Calculated properties

formula & theory & remark & result \\
\hline
gas-phase ligand exchange Ir(EtCp)(CO)2 + AlH3 → IrH(CO)2 + AlH2(EtCp) & PW6B95-D3(BJ)//ωB97X-D3(BJ) & not checked against measurements & H(products) − H(reactants) at 298 K 102.8 kJ mol⁻¹ \\
gas-phase reaction CHCCHCCO → CHCCHC + CO & CCSD(T)//PBE0-D3(BJ) & not checked against measurements; the program warned about an electronic state; a species has a lower, rearranged form & 298 K enthalpy of reaction 378.1 kJ mol⁻¹ \\